First-principles data

[r2SCAN+rVV10] amorphous ZrO2, reaction Zr-O + H2O → Zr-OH + H-O of one molecule with one Zr-O bond, at one 2.05 Å bond picked as typical, with the attacked Zr bonded to 6 O, and the leaving O to 3 Zr at angles of 99° and 125° to the bond, with the molecule beside it, before it reacts (remark: a learned potential made the glass; other bonds change too): distance from the attacked Zr to the leaving O = 2.06 Å, distance from the attacked Zr to the molecule's O = 3.24 Å, distance from the molecule's O to the transferred H = 1.09 Å, distance from the leaving O to the transferred H = 3.30 Å
[r2SCAN+rVV10] Zr2Al2O7 in the amorphous state, reaction Zr-O + H2O → Zr-OH + H-O of one molecule with one Zr-O bond, transition state at one 2.18 Å bond chosen for its low TS energy, attacked Zr coordinated by 6 O, leaving O by 3 Zr at 104° and 133° to that bond (remark: a learned potential made the glass; other bonds change too; the attacked bond doesn't fully break; a higher saddle may lie on the way): distance from the attacked Zr to the leaving O = 2.30 Å, distance from the attacked Zr to the molecule's O = 2.79 Å, distance from the molecule's O to the transferred H = 1.18 Å, distance from the leaving O to the transferred H = 1.19 Å
[r2SCAN+rVV10] ZrSiO4 in the amorphous state, reaction Zr-O + H2O → Zr-OH + H-O of one molecule with one Zr-O bond, at one 2.02 Å bond picked for a low product, with the attacked Zr bonded to 6 O, and the leaving O to 3 Zr at angles of 92° and 159° to the bond, at the transition state (remark: a learned potential made the glass; other bonds change too; the attacked bond doesn't fully break; a higher saddle may lie on the way): distance from the attacked Zr to the leaving O = 2.28 Å, distance from the attacked Zr to the molecule's O = 2.29 Å, distance from the molecule's O to the transferred H = 1.37 Å, distance from the leaving O to the transferred H = 1.04 Å